crystal; symmetry; case; theory; bulk modulus [GPa]
orthorhombic MoCr5AlGa; Pmm2; (1,1) superlattice; MACE-MPA-0 (machine-learned potential); 180
rhombohedral VCoNiSi3; R3m; -; SevenNet-l3i5 (machine-learned potential); 204
orthorhombic Co2Cu2NiAg; Amm2; (1,1) superlattice; PET-OMat-S (machine-learned potential); 149
tetragonal Y4Ru2Zn2BC; P4/mmm; (1,1) superlattice; MACE-MPA-0 (machine-learned potential); 90
monoclinic IrPtCu; C2/m; -; MACE-MPA-0 (machine-learned potential); 235
monoclinic CrTi2HfC2N2; Cm; (2,2) superlattice; MACE-MPA-0 (machine-learned potential); 235
hexagonal BaCuSb; P63/mmc; -; PBEsol+D3(BJ); 58
Cu5Au5Sn2; P2; 1 + 1 superlattice; SevenNet-0 (machine-learned potential); 118